We ran DFT-r2SCAN on La2AgAl3 (P63/mmc) and found that its bulk modulus is 72 GPa.

We ran DFT-r2SCAN on Zr₅NiPb₃ (P6₃/mcm, hexagonal) and found that its bulk modulus is 108 GPa.

We ran DFT-r2SCAN on NiCu₂ (C2/m, monoclinic) and found that its bulk modulus is 181 GPa.

When Ni₃GeS₄ (C2, monoclinic) is calculated with DFT-r2SCAN, the bulk modulus is 83 GPa.